[r²SCAN] non-crystalline In-Ga oxide of metal composition In:Ga = 3:1, In atom (neighbours O at 2.11, 2.13, 2.24, 2.43, 2.63 and 2.63 Å; nearest metal Ga at 2.96 Å; 1.92 Å from the defect) with the most spin in its sphere at an O vacancy (charge +1; the missing O was bonded to 3 In and 1 Ga; nearest metals Ga at 1.7 Å, In at 1.9 Å, In at 2.4 Å, In at 3.2 Å and Ga at 3.4 Å) (remark: not checked against measurements; a learned potential made the glass; it may ionize in a larger cell; this method's Ga and In couplings were 30 to 70% too small in two measured radicals; the isotropic part lacks core polarization; this form is never the stable one in HSE06): A_iso(¹¹⁵In) = 2789 MHz, A_min(¹¹⁵In) (hyperfine principal value of smallest magnitude) = 2729 MHz, A_mid(¹¹⁵In) (hyperfine principal value of intermediate magnitude) = 2732 MHz, ¹¹⁵In hyperfine interaction along the principal axis of strongest coupling = 2907 MHz
[r²SCAN+rVV10] clean Si(001)-(2×1) surface, band of the bend of SiH bonded to three Si (2 modes per cell) at the reacting site after the step SbH3(g) → SbH2* + H* (at the two atoms of one dimer (bare Si and bare Si)), slab model with a cell area of 2.4 nm² (remark: not checked against measurements; this method's intensities are noisy on Si and Ge, and weak ones by twofold or more; the product may have lower forms): infrared intensity I⊥ (per cell, field perpendicular to the surface plane) = 1.1 km/mol
[PBE0-D3(BJ)//ωB97X-D3(BJ)] gas-phase dissociative electron attachment e⁻ + Zn(CH2Ph)Cl → ZnCl⁻ + CH2Ph (remark: not checked against measurements): thermodynamic threshold energy at 0 K = 0.45 eV
[PBEsol ΔSCF on r²SCAN+rVV10 geometries] clean (0001) surface of cobalt, surface Co atom (bonded to 9 Co, and to O of the adsorbate; level with the adsorbate-free surface's top heavy atom; one of 2 alike) beside reacted MoOCl4 (split into Cl2MoO (on Co) and 2 × Cl (on Co)), adsorbate coverage of 1.19 per nm² (remark: its lab check passed, but had no case like this; its calibration, in a metal, may not carry over; other products may be lower; about the mean of a spin-split line): Co 2p3/2 binding energy (referenced to the Fermi level, calibrated to one measured line) = 778.19 eV
[r²SCAN] Cl substituting for Mo at the coincidence interface of tetragonal MoSi2(110) with Si-terminated 3C-SiC(111), interfacial solute density of one atom per 0.71 nm², 4:9 surface cells in coincidence at 0.1°, SiC side strained by -2% and -2.3% (remark: this method missed its lab check; an idealized interface, with no sites tried inside the SiC; includes a transfer of charge that parted faces wouldn't have): Rice-Wang change in work of separation per solute atom, solute on the SiC fracture surface (negative if embrittling) = -3.97 eV, solute-induced change in the work of separation per unit area, with the solute left on the SiC fracture surface = -0.90 J m⁻²
[rev-vdW-DF2] CH3 adsorbed on Si-terminated C49-TiSi2(021) (axes a < c < b) (remark: this method missed its lab check on binding energies): harmonic-oscillator adsorption free energy at 10 Pa, 200 °C = -1.44 eV, harmonic-oscillator adsorption free energy at 10 Pa, 300 °C = -1.19 eV, harmonic-oscillator adsorption free energy at 10 Pa, 400 °C = -0.95 eV
[PBEsol ΔSCF on r²SCAN+rVV10 geometries] hydroxylated monoclinic HfO2(-111) surface (2.3 terminal OH/nm², 2.3 bridging OH/nm²), N atom (bonded to 2 C and Hf, and to Hf of the surface; one of 2 alike) of intact adsorbed Hf(NEtMe)4, adsorbate coverage of 0.76 per nm² (remark: its lab check passed, but had no case like this): N 1s core-electron binding energy (CEBE) from the adsorbate-free substrate's vacuum level on a scale anchored to one measured line = 402.77 eV
[PBEsol ΔSCF on r²SCAN+rVV10 geometries] bare (110) face of RuAl, surface Al atom (bonded to 6 Ru and 3 Al, and to F of the adsorbate; level with the adsorbate-free surface's top heavy atom) beside reacted SiF4 (split into F3Si (on Ru) and F (on Al and Ru)), adsorbate coverage of 1.00 per nm² (remark: its lab check passed, but had no case like this; its calibration, in a metal, may not carry over; other products may be lower): Al 2p3/2 binding energy (referenced to the Fermi level, calibrated to one measured line) = 72.41 eV